Simulation summary

Task: estimate the rev-vdW-DF2 result for the surface reaction AlH2(N(CH3)3)(ads) → AlH2(ads) + N(CH3)3(ads) on Ru(0001) (remark: this method puts whole depositions too far uphill).
Answer: reaction energy relative to isolated adsorbed species, without coadsorbate interactions 0.55 eV

Task: estimate the optB88-vdW//r2SCAN+rVV10 result for the reaction O-H* + Ru(C6H6)(chd) → O-Ru(C6H6)(chd·H)* (Ru(C6H6)(chd) = (benzene)(1,3-cyclohexadiene)ruthenium) on amorphous Ta2O5 surface bearing 4.7 OH groups per nm² (1.27 nm² supercell) (remark: not checked against measurements; one patch of a glass that a learned potential made; the path runs on past a lower product; the slab has a lower form).
Answer: reaction energy to the adsorbed products, relative to the separated reactants -0.99 eV